At the r2SCAN+SOC level, Ag2Au7Cu [Pm] (remark: doubtful: it includes the strain energy of another functional's geometry) shows an enthalpy of mixing ΔH_mix from the P2/m end members Ag9Cu and Au9Cu of -44.51 meV atom⁻¹.